First-principles data

[PBEsol] Cr1 N2 Ti1 (space group P-6m2), under 4 GPa: net magnetization = 0.21 μB/atom
[PBE+U] Fe4 Ge1 K2 O9 (space group C2): net magnetization = 0.00 μB/atom
[r²SCAN] Gd2 O2 Te1 (space group I4/mmm): net magnetization = 2.80 μB/atom
[PBEsol] cubic SrRuO3 (space group Pm-3m): net magnetization = 0.28 μB/atom [experiment: SrRuO3 (orthorhombic perovskite, Pnma): saturation moment per atom 0.28 μB]